First-principles data

* FrK2CrO4 (I-42m, no. 121): PBEsol transverse acoustic velocity vT in polycrystalline form 1.566 km s⁻¹, θD from elastic constants 194.0 K
* Ir8Ni3 (C2/m, no. 12): optB88-vdW N(E) within ~0.4 eV of EF 1.209 states/eV per atom
* Ti2CSn (C2/m): HSE06 theoretical energy gap 0.00 eV
* indium(I) selenide (P6_3/mmc, no. 194), lead dopant on an indium site, substituted fraction x = 1/16: HISS (remark: doubtful: it relaxed to a cell whose proportions differ from the given one's by over 8%) N(E) within ~0.4 eV of EF 0.254 states/eV per atom
* Fe4Pd5 (100) surface (I4/mmm, no. 139), 8.0 Å slab: r2SCAN surface energy σ 1.86 J m⁻²
* V5Al4 (I4/mmm, no. 139): r2SCAN formation energy from the elements -0.21 eV atom⁻¹
* Ti3MoRh2 (10-10) surface (P-3m1, no. 164), 7.5 Å slab: GAM (remark: doubtful: it includes the strain energy of another functional's geometry) surface energy σ 2.93 J m⁻²
* SnGeSTe (Pm, no. 6), neutral germanium vacancy defect, supercell size: 32 atoms: PBEsol mean radial shift ⟨Δr⟩ of the defect's first neighbours (negative if inward) 0.725 Å, greatest distance moved by any host atom 0.731 Å
* AgAl (001) surface (Fd-3m, no. 227), 10.0 Å slab: HISS (remark: doubtful: it includes the strain energy of another functional's geometry) surface energy σ 1.07 J m⁻²
* Li2MnTeO6 (C2, no. 5), neutral lithium vacancy defect (6-fold site), supercell size: 30 atoms: r2SCAN mean radial shift ⟨Δr⟩ of the defect's first neighbours (negative if inward) 0.006 Å, greatest distance moved by any host atom 1.562 Å
* IrCo (11-20) surface (P-6m2, no. 187), 6.6 Å slab: r2SCAN N(E) within ~0.2 eV of EF 0.889 states/eV per atom, spin polarization near EF -27.24 %, largest atomic spin magnetic moment 2.240 μB
* Ag2CdSiS3Te (Cm, no. 8): HSE06 formation energy from the elements -0.48 eV atom⁻¹